Q: What does HSEsol give for ordered Sn0.5Ge0.5Te (#160)?
A: The calculated direct band gap is 0.69 eV, the ρ_calc is 6.43 g/cm³ and the decomposition energy ΔEd (compound minus competing phases) is 23 meV/atom.